Relaxed structures from a DFT study of Si at the Σ5 (001) twist grain boundary in fcc Al

They can include metastable forms and reference structures, such as a clean host or a free molecule. Learned potentials proposed many of the starting structures, and made any amorphous part.

A periodic cell (Al149Si), relaxed in r2SCAN with the first 20 atoms held:
150
Lattice="6.3161 6.3161 0 -6.3161 6.3161 0 0.5753 -1.768 30.5268" pbc="T T T"
Al 0.303 0.97 0.214
Al -0.985 3.442 0.216
Al -2.173 6.007 0.222
Al 4.143 6.007 0.222
Al 0.303 7.286 0.214
Al -3.449 8.474 0.224
Al 2.867 8.474 0.224
Al -0.985 9.758 0.216
Al 2.767 1.042 28.314
Al 0.304 2.322 28.31
Al -2.262 3.508 28.323
Al 4.054 3.507 28.323
Al -4.736 4.795 28.318
Al 1.58 4.795 28.318
Al 2.767 7.358 28.314
Al 0.304 8.638 28.31
Al -0.988 6.083 28.615
Al 5.328 6.083 28.615
Al 2.159 2.946 30.447
Al 2.159 9.262 30.447
Al 0.951 2.851 2.133
Al -2.871 4.096 2.133
Al 3.445 4.095 2.133
Al -0.29 5.348 2.129
Al -4.113 6.589 2.134
Al 2.203 6.589 2.134
Al 0.95 9.169 2.132
Al -0.289 11.665 2.129
Al -1.579 1.563 2.211
Al -1.578 7.88 2.21
Al 0.322 0.934 4.145
Al -0.955 3.465 4.145
Al -4.742 4.719 4.146
Al 1.574 4.718 4.147
Al -2.21 5.975 4.145
Al 4.106 5.976 4.145
Al 0.323 7.25 4.144
Al -3.487 8.504 4.145
Al 2.829 8.503 4.144
Al -0.954 9.782 4.144
Al -1.585 1.559 6.145
Al 0.94 2.822 6.15
Al -2.85 4.082 6.148
Al 3.467 4.081 6.149
Al -0.32 5.351 6.149
Al 2.209 6.609 6.149
Al -1.584 7.876 6.144
Al 0.939 9.138 6.148
Al -0.32 11.666 6.149
Al -4.107 6.609 6.152
Al 0.31 0.918 8.138
Al -0.951 3.448 8.139
Al -4.744 4.71 8.142
Al 1.573 4.711 8.143
Al -2.221 5.977 8.139
Al 4.097 5.976 8.139
Al 0.31 7.236 8.137
Al -3.477 8.504 8.14
Al 2.837 8.505 8.138
Al -0.948 9.763 8.138
Al -1.589 1.554 10.141
Al 0.943 2.802 10.141
Al -2.844 4.082 10.144
Al 3.481 4.081 10.143
Al -0.333 5.339 10.141
Al 5.987 5.334 10.141
Al -4.117 6.605 10.146
Al 2.198 6.611 10.141
Al -1.582 7.868 10.142
Al 0.943 9.117 10.147
Al 2.864 2.177 12.143
Al -4.756 4.697 12.086
Al 1.561 4.71 12.068
Al -2.212 5.996 12.148
Al 4.111 5.997 12.149
Al 0.282 0.921 12.155
Al -0.963 3.419 12.151
Al 0.283 7.243 12.175
Al 2.851 8.493 12.159
Al -0.946 9.731 12.167
Al 3.444 4.107 14.046
Al 2.186 6.566 14.044
Al 0.984 2.841 14.058
Al -2.899 4.114 14.051
Al -0.325 5.3 14.08
Al 6.007 5.294 14.083
Al -4.154 6.596 14.056
Al 0.975 9.115 14.165
Al -1.598 7.876 14.345
Al -1.577 1.578 14.356
Al -4.739 4.794 16.195
Al 1.595 4.785 16.186
Al 2.815 7.404 16.442
Al 0.287 2.248 16.496
Al -2.164 3.543 16.48
Al 4.201 3.515 16.464
Al -0.944 6.142 16.483
Al 5.327 6.098 16.489
Al -3.452 7.381 16.46
Si 0.289 8.592 16.571
Al 0.957 0.371 18.387
Al 2.212 2.952 18.378
Al -0.292 4.202 18.387
Al 3.439 5.449 18.369
Al -2.866 5.451 18.376
Al 0.953 6.701 18.396
Al 2.196 9.267 18.389
Al -0.288 10.51 18.4
Al -1.598 1.658 18.459
Al -1.585 7.978 18.477
Al 0.316 2.289 20.388
Al -2.215 3.565 20.395
Al 4.099 3.57 20.394
Al -4.741 4.817 20.4
Al 1.571 4.82 20.398
Al -0.96 6.074 20.401
Al 5.355 6.075 20.396
Al 2.823 7.349 20.394
Al -3.494 7.351 20.398
Al 0.317 8.606 20.405
Al 0.926 0.4 22.396
Al -1.598 1.66 22.393
Al 2.197 2.923 22.401
Al -0.326 4.181 22.395
Al -2.857 5.448 22.395
Al 3.457 5.449 22.398
Al 0.928 6.715 22.4
Al -1.599 7.975 22.392
Al 2.199 9.237 22.401
Al -0.327 10.499 22.396
Al 2.815 1.015 24.397
Al 0.282 2.292 24.398
Al -2.223 3.547 24.398
Al 4.092 3.547 24.397
Al -4.755 4.825 24.397
Al 1.559 4.824 24.395
Al -0.971 6.077 24.394
Al 5.345 6.078 24.393
Al 2.814 7.332 24.396
Al 0.283 8.608 24.397
Al 2.182 2.919 26.328
Al 2.183 9.234 26.327
Al 0.89 0.385 26.407
Al -1.602 1.629 26.407
Al -0.351 4.208 26.41
Al 5.966 4.207 26.408
Al -2.843 5.447 26.411
Al 3.473 5.448 26.413
Al 0.89 6.7 26.406
Al -1.602 7.945 26.405

A periodic cell (Al149Si), relaxed in r2SCAN with the first 20 atoms held:
150
Lattice="6.3161 6.3161 0 -6.3161 6.3161 0 0.5753 -1.768 30.5268" pbc="T T T"
Al 0.303 0.97 0.214
Al -0.985 3.442 0.216
Al -2.173 6.007 0.222
Al 4.143 6.007 0.222
Al 0.303 7.286 0.214
Al -3.449 8.474 0.224
Al 2.867 8.474 0.224
Al -0.985 9.758 0.216
Al 2.767 1.042 28.314
Al 0.304 2.322 28.31
Al -2.262 3.508 28.323
Al 4.054 3.507 28.323
Al -4.736 4.795 28.318
Al 1.58 4.795 28.318
Al 2.767 7.358 28.314
Al 0.304 8.638 28.31
Al -0.988 6.083 28.615
Al 5.328 6.083 28.615
Al 2.159 2.946 30.447
Al 2.159 9.262 30.447
Al 0.955 2.852 2.134
Al -2.866 4.096 2.134
Al 3.45 4.096 2.133
Al -0.287 5.349 2.13
Al -4.108 6.589 2.134
Al 2.208 6.589 2.135
Al 0.956 9.168 2.133
Al -0.287 11.665 2.13
Al -1.574 1.563 2.211
Al -1.574 7.881 2.211
Al 0.33 0.935 4.145
Al -0.946 3.465 4.145
Al -4.732 4.717 4.146
Al 1.584 4.718 4.148
Al -2.2 5.975 4.145
Al 4.115 5.976 4.146
Al 0.331 7.251 4.144
Al -3.477 8.503 4.145
Al 2.839 8.503 4.145
Al -0.947 9.783 4.146
Al -1.571 1.559 6.145
Al -2.836 4.081 6.149
Al 3.48 4.081 6.148
Al -1.571 7.876 6.146
Al 0.951 2.821 6.15
Al -0.307 5.349 6.151
Al -4.093 6.609 6.15
Al 2.224 6.609 6.151
Al 0.953 9.138 6.151
Al -0.307 11.668 6.15
Al 0.327 0.918 8.141
Al -0.934 3.447 8.14
Al -4.724 4.709 8.143
Al 1.591 4.709 8.144
Al -2.203 5.976 8.141
Al 4.114 5.977 8.137
Al 0.328 7.236 8.138
Al -3.46 8.505 8.14
Al 2.857 8.505 8.141
Al -0.931 9.765 8.139
Al -1.565 1.552 10.143
Al 0.965 2.8 10.146
Al 3.497 4.081 10.135
Al -0.311 5.334 10.143
Al 6.005 5.336 10.144
Al -4.095 6.609 10.145
Al 2.22 6.61 10.14
Al -1.559 7.869 10.143
Al 0.966 9.122 10.147
Al -2.819 4.082 10.153
Al 2.889 2.179 12.143
Al -4.735 4.712 12.082
Al 1.593 4.707 12.062
Al 4.132 5.985 12.143
Al 0.302 0.924 12.172
Al -0.926 3.418 12.163
Al -2.182 6.002 12.153
Al 0.315 7.236 12.164
Al 2.886 8.484 12.154
Al -0.94 9.734 12.151
Al -2.855 4.124 14.048
Si 3.463 4.095 13.975
Al 1.06 2.853 14.086
Al -0.279 5.307 14.08
Al 5.987 5.284 14.096
Al 2.232 6.539 14.059
Al -4.132 6.587 14.055
Al 1.012 9.139 14.069
Al -1.574 7.893 14.35
Al -1.554 1.581 14.357
Al -4.739 4.793 16.19
Al 1.553 4.81 16.205
Al 4.122 3.568 16.385
Al 0.275 2.263 16.498
Al -2.185 3.527 16.492
Al -1.007 6.089 16.486
Al 5.333 6.117 16.497
Al -3.476 7.393 16.459
Al 2.825 7.389 16.459
Al 0.25 8.575 16.493
Al 0.937 0.372 18.39
Al 2.196 2.956 18.375
Al -0.31 4.195 18.399
Al 3.426 5.444 18.365
Al -2.894 5.45 18.384
Al 0.931 6.69 18.389
Al 2.178 9.268 18.391
Al -0.323 10.51 18.382
Al -1.61 1.659 18.472
Al -1.612 7.989 18.454
Al 0.304 2.289 20.394
Al -2.234 3.567 20.399
Al 4.083 3.569 20.392
Al -4.766 4.818 20.399
Al 1.557 4.819 20.398
Al -0.98 6.078 20.392
Al 5.338 6.073 20.395
Al 2.805 7.348 20.397
Al -3.509 7.352 20.396
Al 0.296 8.606 20.395
Al 0.914 0.4 22.396
Al -1.612 1.658 22.391
Al 2.186 2.923 22.402
Al -0.339 4.183 22.394
Al 3.445 5.448 22.397
Al -2.872 5.45 22.396
Al 0.913 6.715 22.395
Al -1.614 7.977 22.391
Al 2.185 9.239 22.4
Al -0.341 10.499 22.396
Al 2.806 1.015 24.397
Al 0.274 2.292 24.397
Al -2.232 3.546 24.397
Al 4.085 3.547 24.399
Al -4.764 4.824 24.396
Al 1.552 4.824 24.398
Al -0.98 6.079 24.393
Al 5.337 6.079 24.394
Al 2.805 7.331 24.397
Al 0.274 8.608 24.398
Al 2.178 2.919 26.328
Al 2.178 9.236 26.328
Al 0.886 0.385 26.406
Al -1.607 1.629 26.406
Al -0.355 4.208 26.408
Al 5.962 4.208 26.409
Al -2.849 5.447 26.411
Al 3.468 5.447 26.412
Al 0.886 6.7 26.407
Al -1.608 7.944 26.406

A periodic cell (Al149Si), relaxed in r2SCAN with the first 20 atoms held:
150
Lattice="6.3161 6.3161 0 -6.3161 6.3161 0 0.5753 -1.768 30.5268" pbc="T T T"
Al 0.303 0.97 0.214
Al -0.985 3.442 0.216
Al -2.173 6.007 0.222
Al 4.143 6.007 0.222
Al 0.303 7.286 0.214
Al -3.449 8.474 0.224
Al 2.867 8.474 0.224
Al -0.985 9.758 0.216
Al 2.767 1.042 28.314
Al 0.304 2.322 28.31
Al -2.262 3.508 28.323
Al 4.054 3.507 28.323
Al -4.736 4.795 28.318
Al 1.58 4.795 28.318
Al 2.767 7.358 28.314
Al 0.304 8.638 28.31
Al -0.988 6.083 28.615
Al 5.328 6.083 28.615
Al 2.159 2.946 30.447
Al 2.159 9.262 30.447
Al 0.958 2.857 2.131
Al -2.862 4.098 2.133
Al 3.454 4.099 2.133
Al -0.282 5.352 2.129
Al -4.105 6.592 2.134
Al 2.211 6.594 2.135
Al 0.959 9.172 2.132
Al -0.282 11.669 2.129
Al -1.57 1.568 2.211
Al -1.57 7.884 2.211
Al 0.338 0.942 4.145
Al -0.939 3.474 4.145
Al -4.724 4.725 4.146
Al 1.591 4.726 4.146
Al -2.192 5.983 4.145
Al 4.124 5.983 4.144
Al 0.339 7.258 4.143
Al -3.468 8.511 4.144
Al 2.846 8.511 4.145
Al -0.939 9.79 4.144
Al -1.559 1.57 6.144
Al 0.964 2.833 6.148
Al -2.824 4.092 6.149
Al 3.493 4.093 6.147
Al 2.234 6.62 6.149
Al -1.559 7.887 6.143
Al 0.963 9.15 6.149
Al -0.296 11.679 6.149
Al -0.296 5.361 6.15
Al -4.082 6.62 6.15
Al 0.342 0.934 8.14
Al -0.917 3.462 8.138
Al -4.71 4.725 8.143
Al 1.609 4.724 8.142
Al -2.187 5.993 8.137
Al 4.129 5.992 8.137
Al 0.342 7.249 8.139
Al -3.444 8.52 8.137
Al 2.871 8.519 8.14
Al -0.918 9.779 8.137
Al -1.546 1.565 10.14
Al 0.987 2.825 10.143
Al -2.798 4.098 10.14
Al 3.519 4.1 10.146
Al -0.288 5.352 10.146
Al 6.023 5.354 10.142
Al -4.077 6.633 10.143
Al 2.241 6.625 10.142
Al -1.545 7.89 10.141
Al 0.982 9.139 10.142
Al -4.704 4.721 12.068
Al 1.626 4.721 12.087
Al -2.169 6.021 12.14
Al 2.907 8.509 12.149
Al 0.328 0.952 12.152
Al 2.913 2.213 12.164
Al -0.913 3.44 12.154
Al 4.148 6.008 12.157
Al 0.33 7.261 12.154
Al -0.918 9.76 12.172
Al -2.838 4.147 14.049
Al -4.093 6.612 14.049
Al 1.039 2.857 14.082
Al -0.271 5.32 14.064
Al 6.075 5.347 14.05
Al 2.22 6.584 14.054
Al 1.033 9.158 14.08
Al 3.523 4.137 14.158
Al -1.538 7.888 14.336
Al -1.556 1.6 14.356
Al -4.755 4.802 16.187
Al 1.554 4.785 16.194
Al 0.25 2.228 16.492
Al -2.206 3.515 16.494
Al 5.268 6.033 16.451
Al -1.023 6.084 16.47
Al -3.479 7.423 16.451
Al 2.805 7.379 16.468
Al 0.198 8.595 16.486
Si 4.072 3.517 16.574
Al 0.909 0.351 18.37
Al 2.163 2.937 18.4
Al -0.327 4.185 18.389
Al -2.917 5.442 18.374
Al 3.4 5.432 18.386
Al 0.906 6.683 18.378
Al 2.151 9.253 18.385
Al -0.346 10.5 18.399
Al -1.619 1.636 18.459
Al -1.625 7.961 18.478
Al 0.282 2.275 20.395
Al -2.249 3.552 20.388
Al 4.066 3.553 20.405
Al -4.779 4.806 20.398
Al 1.538 4.81 20.396
Al -0.995 6.06 20.397
Al 5.323 6.061 20.398
Al -3.532 7.335 20.396
Al 2.79 7.339 20.395
Al 0.282 8.591 20.397
Al 0.902 0.388 22.396
Al -1.625 1.65 22.392
Al 2.172 2.913 22.401
Al -0.352 4.172 22.396
Al -2.884 5.438 22.396
Al 3.433 5.439 22.398
Al 0.901 6.705 22.4
Al -1.626 7.964 22.393
Al 2.173 9.23 22.402
Al -0.352 10.488 22.396
Al 2.797 1.006 24.397
Al 0.266 2.285 24.398
Al -2.24 3.54 24.397
Al 4.076 3.539 24.397
Al -4.773 4.817 24.397
Al 1.542 4.817 24.395
Al -0.99 6.071 24.392
Al 5.327 6.072 24.394
Al 2.797 7.324 24.396
Al 0.265 8.602 24.397
Al 2.174 2.915 26.327
Al 2.174 9.231 26.329
Al 0.882 0.38 26.407
Al -1.611 1.625 26.407
Al -0.359 4.206 26.409
Al 5.958 4.204 26.407
Al -2.853 5.443 26.412
Al 3.464 5.443 26.411
Al 0.881 6.697 26.408
Al -1.612 7.94 26.406

A periodic cell (Al149Si), relaxed in r2SCAN with the first 20 atoms held:
150
Lattice="6.3161 6.3161 0 -6.3161 6.3161 0 0.5753 -1.768 30.5268" pbc="T T T"
Al 0.303 0.97 0.214
Al -0.985 3.442 0.216
Al -2.173 6.007 0.222
Al 4.143 6.007 0.222
Al 0.303 7.286 0.214
Al -3.449 8.474 0.224
Al 2.867 8.474 0.224
Al -0.985 9.758 0.216
Al 2.767 1.042 28.314
Al 0.304 2.322 28.31
Al -2.262 3.508 28.323
Al 4.054 3.507 28.323
Al -4.736 4.795 28.318
Al 1.58 4.795 28.318
Al 2.767 7.358 28.314
Al 0.304 8.638 28.31
Al -0.988 6.083 28.615
Al 5.328 6.083 28.615
Al 2.159 2.946 30.447
Al 2.159 9.262 30.447
Al 0.959 2.861 2.132
Al -2.865 4.104 2.132
Al 3.452 4.103 2.133
Al -0.283 5.357 2.129
Al -4.105 6.599 2.134
Al 2.211 6.598 2.136
Al 0.958 9.177 2.132
Al -0.284 11.673 2.131
Al -1.572 1.573 2.212
Al -1.572 7.89 2.212
Al 0.336 0.952 4.146
Al -0.941 3.483 4.143
Al -4.726 4.735 4.147
Al 1.591 4.736 4.146
Al -2.195 5.994 4.146
Al 4.121 5.992 4.145
Al 0.336 7.268 4.145
Al -3.473 8.522 4.145
Al 2.843 8.52 4.143
Al -0.942 9.8 4.145
Al -1.564 1.582 6.145
Al 0.961 2.848 6.15
Al -2.828 4.107 6.148
Al 3.487 4.107 6.149
Al -4.086 6.635 6.149
Al 2.229 6.634 6.149
Al -1.564 7.902 6.146
Al 0.96 9.164 6.149
Al -0.3 5.378 6.151
Al -0.3 11.692 6.15
Al 0.337 0.952 8.137
Al -0.922 3.482 8.138
Al -4.715 4.744 8.144
Al 1.602 4.745 8.144
Al -2.192 6.011 8.138
Al 4.123 6.01 8.137
Al 0.337 7.268 8.138
Al -3.451 8.539 8.138
Al 2.865 8.536 8.141
Al -0.924 9.798 8.14
Al -1.548 1.591 10.143
Al 0.977 2.846 10.144
Al -2.802 4.123 10.143
Al 3.507 4.125 10.144
Al -0.3 5.377 10.146
Al 6.016 5.377 10.14
Al -4.082 6.653 10.134
Al 2.233 6.651 10.15
Al -1.554 7.912 10.141
Al 0.978 9.161 10.143
Al 0.336 0.973 12.145
Al 1.603 4.744 12.081
Al -4.709 4.755 12.064
Al -2.179 6.049 12.14
Al 2.902 2.219 12.154
Al -0.921 3.464 12.167
Al 4.149 6.047 12.153
Al 0.316 7.292 12.155
Al 2.904 8.549 12.163
Al -0.92 9.793 12.161
Si -4.083 6.635 13.983
Al 1.041 2.842 14.092
Al -2.857 4.222 14.072
Al 3.491 4.176 14.061
Al -0.268 5.346 14.06
Al 6.095 5.393 14.062
Al 2.198 6.636 14.053
Al 1.017 9.21 14.074
Al -1.569 1.624 14.358
Al -1.559 7.925 14.352
Al -4.771 4.764 16.193
Al 1.56 4.782 16.186
Al -3.526 7.341 16.379
Al 0.238 2.233 16.502
Al -2.215 3.502 16.491
Al 4.107 3.477 16.488
Al 5.295 6.046 16.471
Al -1.026 6.062 16.469
Al 2.833 7.35 16.481
Al 0.268 8.527 16.489
Al 0.921 0.338 18.369
Al 2.17 2.905 18.382
Al -0.326 4.166 18.389
Al -2.912 5.426 18.369
Al 3.411 5.409 18.387
Al 0.916 6.653 18.388
Al 2.169 9.234 18.396
Al -0.326 10.475 18.391
Al -1.616 1.62 18.472
Al -1.627 7.936 18.455
Al 0.29 2.258 20.397
Al -2.245 3.54 20.395
Al 4.073 3.532 20.394
Al -4.773 4.792 20.397
Al 1.545 4.786 20.399
Al -0.991 6.047 20.396
Al 5.33 6.043 20.397
Al -3.524 7.319 20.391
Al 2.794 7.32 20.398
Al 0.285 8.575 20.392
Al 0.907 0.376 22.398
Al -1.619 1.636 22.39
Al 2.178 2.898 22.401
Al -0.348 4.159 22.393
Al -2.881 5.427 22.396
Al 3.437 5.425 22.396
Al 0.905 6.693 22.397
Al -1.622 7.951 22.392
Al 2.176 9.218 22.4
Al -0.346 10.474 22.395
Al 2.799 0.999 24.398
Al 0.269 2.277 24.398
Al -2.238 3.532 24.397
Al 4.08 3.531 24.398
Al -4.769 4.808 24.397
Al 1.547 4.809 24.397
Al -0.985 6.064 24.394
Al 5.332 6.063 24.394
Al 2.8 7.316 24.397
Al 0.269 8.594 24.396
Al 2.175 2.91 26.329
Al 2.175 9.228 26.328
Al 0.884 0.377 26.407
Al -1.609 1.62 26.406
Al -0.357 4.2 26.408
Al 5.959 4.2 26.408
Al -2.852 5.439 26.411
Al 3.465 5.44 26.411
Al 0.883 6.694 26.407
Al -1.609 7.936 26.406

A periodic cell (Al149Si), relaxed in r2SCAN with the first 20 atoms held:
150
Lattice="6.3161 6.3161 0 -6.3161 6.3161 0 0.5753 -1.768 30.5268" pbc="T T T"
Al 0.303 0.97 0.214
Al -0.985 3.442 0.216
Al -2.173 6.007 0.222
Al 4.143 6.007 0.222
Al 0.303 7.286 0.214
Al -3.449 8.474 0.224
Al 2.867 8.474 0.224
Al -0.985 9.758 0.216
Al 2.767 1.042 28.314
Al 0.304 2.322 28.31
Al -2.262 3.508 28.323
Al 4.054 3.507 28.323
Al -4.736 4.795 28.318
Al 1.58 4.795 28.318
Al 2.767 7.358 28.314
Al 0.304 8.638 28.31
Al -0.988 6.083 28.615
Al 5.328 6.083 28.615
Al 2.159 2.946 30.447
Al 2.159 9.262 30.447
Al 0.947 2.856 2.132
Al -2.877 4.099 2.133
Al 3.44 4.099 2.133
Al -0.294 5.353 2.13
Al -4.118 6.593 2.134
Al 2.199 6.593 2.134
Al 0.947 9.173 2.133
Al -0.294 11.669 2.13
Al -1.583 1.567 2.212
Al -1.583 7.885 2.211
Al 0.314 0.942 4.145
Al -0.965 3.474 4.146
Al -4.751 4.726 4.145
Al 1.565 4.727 4.147
Al -2.218 5.984 4.144
Al 4.096 5.984 4.146
Al 0.314 7.26 4.144
Al -3.496 8.513 4.144
Al 2.821 8.512 4.144
Al -0.965 9.79 4.144
Al -1.599 1.571 6.146
Al 0.924 2.835 6.149
Al -2.863 4.092 6.149
Al 3.453 4.094 6.149
Al -0.333 5.364 6.149
Al -1.598 7.888 6.146
Al 0.925 9.149 6.149
Al -0.334 11.678 6.15
Al -4.121 6.621 6.151
Al 2.194 6.622 6.151
Al 0.292 0.935 8.138
Al 2.821 2.205 8.138
Al -0.968 3.463 8.138
Al -4.762 4.725 8.145
Al 1.554 4.727 8.143
Al -2.237 5.994 8.137
Al 4.078 5.993 8.139
Al 0.293 7.252 8.14
Al 2.82 8.521 8.14
Al -0.967 9.779 8.138
Al -1.607 1.568 10.142
Al 0.92 2.824 10.136
Al -2.863 4.102 10.145
Al 3.452 4.102 10.14
Al -0.36 5.357 10.144
Al 5.962 5.354 10.145
Al -4.139 6.631 10.143
Al 2.175 6.632 10.142
Al -1.609 7.889 10.144
Al 0.923 9.141 10.152
Al 2.821 2.196 12.141
Al -0.985 3.441 12.14
Al -4.769 4.744 12.082
Al 1.541 4.732 12.064
Al 0.251 0.949 12.156
Al -2.24 6.026 12.168
Al 4.074 6.012 12.16
Al 0.252 7.252 12.166
Al 2.839 8.511 12.151
Al -0.996 9.758 12.155
Si 0.917 2.863 13.977
Al 3.361 4.103 14.058
Al -2.907 4.152 14.052
Al -0.319 5.275 14.084
Al 5.968 5.32 14.071
Al 2.139 6.605 14.072
Al -4.204 6.658 14.092
Al 0.955 9.177 14.054
Al -1.606 1.591 14.35
Al -1.599 7.892 14.357
Al -4.729 4.776 16.187
Al 1.607 4.8 16.202
Al 0.35 2.234 16.388
Al -2.14 3.512 16.466
Al 4.17 3.527 16.469
Al -0.952 6.073 16.494
Al 5.357 6.098 16.49
Al -3.414 7.343 16.492
Al 2.869 7.368 16.476
Al 0.304 8.545 16.495
Al 0.968 0.363 18.381
Al 2.217 2.929 18.368
Al -0.268 4.161 18.374
Al -2.855 5.421 18.386
Al 3.463 5.429 18.387
Al 0.968 6.667 18.398
Al 2.221 9.248 18.387
Al -0.275 10.496 18.391
Al -1.554 1.651 18.454
Al -1.567 7.966 18.472
Al 0.336 2.273 20.391
Al -2.198 3.547 20.397
Al 4.112 3.551 20.397
Al -4.733 4.807 20.398
Al 1.586 4.799 20.397
Al -0.945 6.054 20.394
Al 5.371 6.061 20.394
Al -3.479 7.336 20.395
Al 2.843 7.336 20.392
Al 0.333 8.592 20.398
Al 0.938 0.388 22.397
Al -1.585 1.648 22.392
Al 2.209 2.91 22.401
Al -0.315 4.17 22.396
Al -2.846 5.437 22.394
Al 3.469 5.438 22.396
Al 0.94 6.702 22.396
Al -1.587 7.964 22.39
Al 2.21 9.227 22.4
Al -0.316 10.489 22.394
Al 2.822 1.007 24.397
Al 0.29 2.285 24.398
Al -2.215 3.538 24.399
Al 4.101 3.539 24.397
Al -4.748 4.817 24.397
Al 1.568 4.816 24.398
Al -0.964 6.07 24.393
Al 5.353 6.07 24.394
Al 2.822 7.324 24.396
Al 0.29 8.601 24.397
Al 2.185 2.915 26.329
Al 2.186 9.23 26.327
Al 0.894 0.38 26.407
Al -1.599 1.624 26.407
Al -0.346 4.204 26.409
Al 5.969 4.204 26.407
Al -2.84 5.444 26.411
Al 3.477 5.444 26.412
Al 0.894 6.697 26.406
Al -1.599 7.941 26.406

A periodic cell (Al149Si), relaxed in r2SCAN with the first 20 atoms held:
150
Lattice="6.3161 6.3161 0 -6.3161 6.3161 0 0.5753 -1.768 30.5268" pbc="T T T"
Al 0.303 0.97 0.214
Al -0.985 3.442 0.216
Al -2.173 6.007 0.222
Al 4.143 6.007 0.222
Al 0.303 7.286 0.214
Al -3.449 8.474 0.224
Al 2.867 8.474 0.224
Al -0.985 9.758 0.216
Al 2.767 1.042 28.314
Al 0.304 2.322 28.31
Al -2.262 3.508 28.323
Al 4.054 3.507 28.323
Al -4.736 4.795 28.318
Al 1.58 4.795 28.318
Al 2.767 7.358 28.314
Al 0.304 8.638 28.31
Al -0.988 6.083 28.615
Al 5.328 6.083 28.615
Al 2.159 2.946 30.447
Al 2.159 9.262 30.447
Al 0.947 2.859 2.132
Al -2.874 4.102 2.132
Al 3.44 4.102 2.132
Al -0.294 5.356 2.13
Al -4.117 6.596 2.134
Al 2.2 6.596 2.134
Al 0.947 9.175 2.132
Al -0.295 11.672 2.13
Al -1.582 1.571 2.211
Al -1.581 7.887 2.21
Al 0.314 0.948 4.145
Al -0.962 3.48 4.144
Al -4.749 4.733 4.146
Al 1.567 4.733 4.146
Al -2.216 5.99 4.144
Al 4.099 5.989 4.145
Al 0.314 7.265 4.145
Al -3.494 8.518 4.144
Al 2.822 8.518 4.144
Al -0.963 9.796 4.144
Al -1.596 1.58 6.144
Al 0.927 2.843 6.149
Al -2.861 4.101 6.148
Al 3.456 4.102 6.15
Al -0.332 5.371 6.148
Al -4.119 6.63 6.15
Al 2.196 6.629 6.149
Al -1.596 7.896 6.144
Al 0.927 9.159 6.15
Al -0.331 11.688 6.149
Al 0.295 0.947 8.139
Al 2.824 2.217 8.14
Al -0.965 3.476 8.137
Al -4.758 4.737 8.144
Al 1.555 4.74 8.142
Al -2.235 6.005 8.137
Al 4.08 6.005 8.138
Al 0.292 7.263 8.137
Al 2.822 8.533 8.14
Al -0.965 9.79 8.138
Al -1.603 1.59 10.14
Al 0.925 2.843 10.144
Al -2.86 4.117 10.143
Al 3.452 4.118 10.146
Al -0.356 5.372 10.146
Al 5.962 5.37 10.139
Al -4.133 6.644 10.14
Al 2.178 6.642 10.141
Al -1.605 7.899 10.142
Al 0.924 9.15 10.144
Al -4.771 4.754 12.067
Al 1.535 4.756 12.085
Al 2.836 8.525 12.148
Al -0.983 9.773 12.143
Al 0.258 0.964 12.153
Al 2.839 2.215 12.15
Al -0.984 3.469 12.158
Al -2.232 6.036 12.17
Al 4.079 6.038 12.151
Al 0.251 7.264 12.171
Al -2.924 4.14 14.039
Al 0.95 2.896 14.056
Al 3.422 4.163 14.051
Al 5.989 5.34 14.063
Al -4.178 6.641 14.071
Al 2.131 6.625 14.074
Al 0.942 9.188 14.053
Al -0.373 5.346 14.165
Al -1.601 1.593 14.357
Al -1.614 7.923 14.356
Al -4.734 4.761 16.184
Al 1.592 4.777 16.192
Al 0.315 2.213 16.486
Al -2.131 3.549 16.451
Al 4.163 3.496 16.471
Al 5.344 6.068 16.492
Al -3.4 7.313 16.474
Al 2.874 7.361 16.476
Al 0.288 8.486 16.474
Si -0.942 6.073 16.561
Al 0.973 0.339 18.385
Al 2.218 2.912 18.381
Al -0.276 4.169 18.39
Al -2.846 5.414 18.39
Al 3.452 5.414 18.383
Al 0.96 6.654 18.395
Al 2.216 9.24 18.372
Al -0.273 10.474 18.38
Al -1.576 1.641 18.459
Al -1.571 7.948 18.478
Al 0.327 2.263 20.393
Al -2.204 3.54 20.397
Al 4.113 3.541 20.398
Al -4.732 4.793 20.398
Al 1.582 4.79 20.396
Al -0.947 6.048 20.403
Al 5.367 6.049 20.388
Al -3.482 7.326 20.397
Al 2.835 7.325 20.394
Al 0.333 8.581 20.395
Al 0.935 0.38 22.398
Al -1.59 1.639 22.391
Al 2.207 2.903 22.403
Al -0.317 4.162 22.396
Al -2.85 5.429 22.398
Al 3.467 5.431 22.398
Al 0.936 6.695 22.397
Al -1.589 7.956 22.392
Al 2.208 9.219 22.399
Al -0.318 10.481 22.394
Al 2.82 1.003 24.396
Al 0.287 2.28 24.395
Al -2.217 3.532 24.397
Al 4.1 3.533 24.396
Al -4.749 4.811 24.396
Al 1.567 4.811 24.395
Al -0.965 6.065 24.393
Al 5.35 6.065 24.393
Al 2.82 7.32 24.397
Al 0.289 8.597 24.397
Al 2.185 2.912 26.328
Al 2.187 9.228 26.328
Al 0.892 0.379 26.407
Al -1.6 1.621 26.408
Al -0.348 4.201 26.407
Al 5.968 4.203 26.408
Al -2.84 5.441 26.41
Al 3.476 5.441 26.413
Al 0.894 6.693 26.405
Al -1.6 7.937 26.407
